We ran detailed balance with unit sticking on r2SCAN+rVV10//rev-vdW-DF2 on HF adsorbed on Al/Ru-terminated RuAl(110) (remark: the same calculation in rev-vdW-DF2 missed its lab check on binding energies; the slab's lower magnetic state isn't used) and found that its lg(k_des/s⁻¹) at T = 200 °C is 10.5, its lg(k_des/s⁻¹) at T = 300 °C is 11.0 and its lg(k_des/s⁻¹) at T = 400 °C is 11.4. We ran detailed balance with unit sticking on optB88-vdW//rev-vdW-DF2 on CH3CCH(ads) on Rh(100) (remark: the same calculation in rev-vdW-DF2 missed its lab check on binding energies) and found that its lg(k_des/s⁻¹) at T = 200 °C is -16.0, its lg(k_des/s⁻¹) at T = 300 °C is -10.2 and its lg(k_des/s⁻¹) at T = 400 °C is -6.2. We ran detailed balance with unit sticking on optB88-vdW//rev-vdW-DF2 on CH3CHCH2* on Si/Ti-terminated Ti5Si3(0001) (remark: the same calculation in rev-vdW-DF2 missed its lab check on binding energies; the program warned about an electronic state) and found that its lg(k_des/s⁻¹) at T = 200 °C is -1.5, its lg(k_des/s⁻¹) at T = 300 °C is 1.8 and its lg(k_des/s⁻¹) at T = 400 °C is 4.1. When cyclo-CH2CH2CH2CHCH adsorbed on Ir(100) is calculated with detailed balance with unit sticking on r2SCAN+rVV10//rev-vdW-DF2 (remark: the same calculation in rev-vdW-DF2 missed its lab check on binding energies), the lg(k_des/s⁻¹) at T = 200 °C is -5.2, the lg(k_des/s⁻¹) at T = 300 °C is -1.1 and the lg(k_des/s⁻¹) at T = 400 °C is 1.6.